Simulation summary

Calculations on a thin (001)-oriented layer of Ga2 La1 Pt1 (approximately 9 Å thick, indexed in the ordered unit cell, with Sn on the outermost Ga sites) with HISS yield a calculated bandgap energy of 0.00 eV.
Calculations on the Ge1 Nb1 Ta1 (001) surface (space group #62) (t_film = 8.4 Å) with HSE06 yield a calculated bandgap energy of 0.00 eV.
With BLYP, we obtain for Ga4 N1 P2 Sb1 (space group #156) a calculated bandgap energy of 0.00 eV.
In experiments on bulk ZnSe0.5Te0.5 (alloy, F-43m), the band gap is 2.3 eV. Calculations on the Se1 Te1 Zn2 (010) surface (space group #8) (t_film = 8.3 Å) with HSE06 yield a calculated bandgap energy of 2.74 eV.